Calculated properties

* Ca3Si2O7 (P21/c, monoclinic), O(1s) photoemission peak, reference: IrO2, in space group 136: r²SCAN binding energy from the valence band top 528.64 eV, binding energy shift -1.36 eV, initial state part of the shift -3.99 eV, screening part of the shift 2.64 eV
* Sn2O(CO3) (P212121, orthorhombic), C(1s) photoemission peak: HSE binding energy from the valence band top 287.35 eV
* barium tin oxide (Ba4Sn3O10) (I4/mmm, tetragonal), Sn(3d5/2) photoemission peak: HSE binding energy from the valence band top 480.90 eV
* strontium silver vanadium oxide (SrAg2V4O12) (P4/nbm, tetragonal), Ag(3d) photoemission peak, reference: silver, in space group 225: r²SCAN binding energy from the valence band top 366.21 eV, binding energy shift -2.09 eV, initial state part of the shift -3.40 eV, screening part of the shift 1.31 eV
* ferroelectric LiNbO3 (R3c, rhombohedral), Nb(3d) photoemission peak, reference: niobium, in space group 229: r²SCAN binding energy from the valence band top 204.35 eV, binding energy shift 2.05 eV, initial state part of the shift 0.20 eV, screening part of the shift 1.85 eV
* Bi3SbTe6 (R-3m, rhombohedral), Te(3d) photoemission peak, reference: NiTe2, in space group 164: r²SCAN binding energy from the valence band top 572.20 eV, binding energy shift -0.42 eV, initial state part of the shift -0.74 eV, screening part of the shift 0.32 eV
* CuAl3P2Se2 (P-4m2, tetragonal), Al(2p) photoemission peak, reference: aluminium, in space group 225: r²SCAN binding energy from the valence band top 73.71 eV, binding energy shift 1.01 eV, initial state part of the shift 0.20 eV, screening part of the shift 0.81 eV
* Ag3PSe4 (Pmn21), P 2p core level, reference: CoP, in space group 62: r²SCAN binding energy from the valence band top 130.95 eV, binding energy shift 1.45 eV, initial state part of the shift 0.94 eV, screening part of the shift 0.50 eV